Calculated properties

Task: estimate the r²SCAN result for BaSr<sub>2</sub> [R-3m, No. 166].
Answer: intraband plasma frequency 1.69 eV, √⟨v_F²⟩ 2.96 ×10⁵ m/s, ρλ 56.7 ×10⁻¹⁶ Ω m², lowest Drude plasma frequency 1.67 eV, ħω_p (max) 1.71 eV and ρλ along the most favorable axis 53.3 ×10⁻¹⁶ Ω m²